We ran PBE0-D3(BJ)//ωB97X-D3(BJ) on the gas-phase dissociation RhCp2 → RhCp + Cp (remark: not checked against measurements) and found that its 0 K bond dissociation energy is 3.72 eV.

When the gas-phase dissociation PhOMe → OPh + CH3 (parent molecule: anisole) is calculated with PBE0-D3(BJ)//ωB97X-D3(BJ) (remark: not checked against measurements), the 0 K bond dissociation energy is 2.64 eV.

We ran r²SCAN-D4//ωB97X-D3(BJ) on the gas-phase dissociation InClI2 → InClI + I (remark: not checked against measurements) and found that its 0 K bond dissociation energy is 2.52 eV.

We ran PBE0-D3(BJ)//ωB97X-D3(BJ) on the gas-phase dissociation SnMeF3 → SnMeF2 + F (remark: not checked against measurements) and found that its 0 K bond dissociation energy is 4.71 eV.

When H atom loss from gaseous HOF to form OF is calculated with B2GP-PLYP-D3(BJ)//ωB97X-D3(BJ) (remark: not checked against measurements), the 0 K bond dissociation energy is 4.09 eV.

When the gas-phase dissociation MoCl(OEt) → Mo(OEt) + Cl is calculated with CCSD(T)//ωB97X-D3(BJ) (remark: not checked against measurements), the 0 K bond dissociation energy is 4.34 eV.

We ran PBE0-D3(BJ)//ωB97X-D3(BJ) on F atom loss from gaseous SF₃Br to form SF₂Br (remark: not checked against measurements) and found that its 0 K bond dissociation energy is 3.57 eV.

We ran PBE0-D3(BJ)//ωB97X-D3(BJ) on the gas-phase dissociation Hf(NEt2)4 → Hf(NEt2)3 + NEt2 (remark: not checked against measurements) and found that its 0 K bond dissociation energy is 3.92 eV.